{"formula": "hole in rutile SnO2 under strains of −0.8% and 0%", "xc": "HSE with exact exchange tuned to Koopmans' condition for each design", "self-trapping energy [eV]": 0.276, "hopping barrier [eV]": 0.331, "optical depth [eV]": 1.69, "energy left once the hole has gone [eV]": 0.000}